## rock-salt ScC (Fm-3m), (001) surface, 4.6 Å film
DFT (PBEsol) results
density of states within about 0.2 eV of the Fermi level: 1.223 states/eV per atom

## B2 CoFe (#221)
DFT (PBEsol) results
density of states within about 0.2 eV of the Fermi level: 0.720 states/eV per atom
mean Fermi velocity: 3.866 10⁵ m/s
spin polarisation near the Fermi level: -56.95 %
largest spin moment on one atom: 2.742 μB
observed: ordered moment = 2.9 μB (for Fe, ordered alloy, neutron diffraction and magnetometer)

## CrPtTe2(11-20) surface (#164), 6.2 Å film
DFT (PBEsol) results
density of states within about 0.2 eV of the Fermi level: 0.658 states/eV per atom
largest spin moment on one atom: 3.167 μB

## NbAsP (#12)
r2SCAN meta-GGA results
density of states within about 0.2 eV of the Fermi level: 0.108 states/eV per atom

## Ni2AuAg(010) surface (#12), 4.2 Å film
DFT-LDA results
density of states within about 0.2 eV of the Fermi level: 1.348 states/eV per atom
spin polarisation near the Fermi level: -69.59 %
largest spin moment on one atom: 0.745 μB

## half-Heusler TiFeSb
BLYP results
density of states within about 0.2 eV of the Fermi level: 0.939 states/eV per atom
mean Fermi velocity: 2.108 10⁵ m/s
spin polarisation near the Fermi level: -71.22 %
largest spin moment on one atom: 1.149 μB

## beta-tin Si(110) surface, 21.9 Å film
SCC-DFTB (tight binding) results
density of states within about 0.2 eV of the Fermi level: 0.420 states/eV per atom

## Pt2GaSb (#31)
DFT (PBE) results
density of states within about 0.2 eV of the Fermi level: 0.257 states/eV per atom

## NbSe2 (P63/mmc), sheet, 4 layers
r2SCAN meta-GGA results
density of states within about 0.2 eV of the Fermi level: 0.667 states/eV per atom

## ordered NiGe0.5Si0.5(010) surface (#11), 8.4 Å film
DFT-LDA results
density of states within about 0.2 eV of the Fermi level: 0.418 states/eV per atom

## omega-phase Ti(10-10) surface, 10.6 Å film
DFT (PBEsol) results
density of states within about 0.2 eV of the Fermi level: 1.332 states/eV per atom

## Zr2TaC2N(001) surface (#139), 20.5 Å film
DFT-LDA results
density of states within about 0.2 eV of the Fermi level: 0.283 states/eV per atom

## ε-Cu3Sn (Pmmn), (100) surface, 8.5 Å film
r2SCAN+rVV10 results
density of states within about 0.2 eV of the Fermi level: 0.300 states/eV per atom

## L12 Ni3Mn(111) surface, 8.1 Å film
DFT (PBEsol) results
density of states within about 0.2 eV of the Fermi level: 1.174 states/eV per atom
spin polarisation near the Fermi level: -17.35 %
largest spin moment on one atom: 3.418 μB

## Hf2TiC3 (#139)
vdW-DF-cx results
density of states within about 0.2 eV of the Fermi level: 0.140 states/eV per atom

## rock-salt HfC
WC results
density of states within about 0.2 eV of the Fermi level: 0.144 states/eV per atom

## HfSe (#187)
WC results
density of states within about 0.2 eV of the Fermi level: 0.096 states/eV per atom

## MnP-type NiSi (Pnma), (001) surface, 5.6 Å film
DFT (PBE) results
density of states within about 0.2 eV of the Fermi level: 0.639 states/eV per atom

## rutile-type CrO2
DFT (PBEsol) results
density of states within about 0.2 eV of the Fermi level: 0.258 states/eV per atom
spin polarisation near the Fermi level: 100 %
largest spin moment on one atom: 1.994 μB

## Ga-I(010) surface, 11.6 Å film
r2SCAN+D3(BJ) results
remark: doubtful
density of states within about 0.2 eV of the Fermi level: 0.561 states/eV per atom

## CuAu-type NaBi(110) surface, 12.0 Å film
r2SCAN meta-GGA results
remark: doubtful
density of states within about 0.2 eV of the Fermi level: 0.584 states/eV per atom

## B2 PdCu(110) surface (#221), 10.7 Å film
WC results
remark: doubtful
density of states within about 0.2 eV of the Fermi level: 0.764 states/eV per atom

## TiAu4(110) surface (#87), 4.5 Å film
r2SCAN meta-GGA results
density of states within about 0.2 eV of the Fermi level: 0.682 states/eV per atom

## ZrPtSi2(010) surface (#26), 6.9 Å film
r2SCAN meta-GGA results
density of states within about 0.2 eV of the Fermi level: 0.641 states/eV per atom

## Fe5PtNi4 (Pmmm), (110) surface, 8.4 Å film
r2SCAN meta-GGA results
density of states within about 0.2 eV of the Fermi level: 0.722 states/eV per atom
spin polarisation near the Fermi level: -58.63 %
largest spin moment on one atom: 3.249 μB

## ZrTiNbN3(010) surface (#44), 4.4 Å film
DFT (PBEsol) results
density of states within about 0.2 eV of the Fermi level: 0.521 states/eV per atom

## W5Mo(010) surface (#65), 6.8 Å film
DFT-LDA results
density of states within about 0.2 eV of the Fermi level: 0.959 states/eV per atom

## RuRhGa2(110) surface (#225), 10.6 Å film
DFT (PBE) results
density of states within about 0.2 eV of the Fermi level: 0.460 states/eV per atom

## TiNbO4 (#119)
r2SCAN meta-GGA results
density of states within about 0.2 eV of the Fermi level: 0.418 states/eV per atom
spin polarisation near the Fermi level: 78.76 %
largest spin moment on one atom: 0.400 μB

## PdNi5(100) surface (#12), 15.1 Å film
DFT (PBE) results
density of states within about 0.2 eV of the Fermi level: 1.702 states/eV per atom
spin polarisation near the Fermi level: -79.65 %
largest spin moment on one atom: 0.807 μB

## FeB-type HfSi(001) surface, 5.2 Å film
DFT (PBE) results
density of states within about 0.2 eV of the Fermi level: 0.921 states/eV per atom

## Ga3PAsSb (#156)
PBEsol+D3 results
density of states within about 0.2 eV of the Fermi level: 0.028 states/eV per atom